DFT results

formula	space group	functional	density [g/cm³]	energy above competing phases [meV/atom]	cohesive energy [eV/atom]	states at Fermi level [per eV per atom]
Co₄Ga₃Ge	#166	r2SCAN	9.16	42	4.04	0.28
NaCu4Sb2	R-3m	r2SCAN	6.55	10	3.23	0.24